1. rhombohedral cesium germanium chloride: r2SCAN lattice constant a 7.672 Å, lattice constant c 9.452 Å, density 3.225 g/cm³, mean distance to the nearest neighbour 2.669 Å, shortest distance between two atoms 2.375 Å [measured: CsGeCl3 (hexagonal): density = 3.15 g/cm³ (298 K)]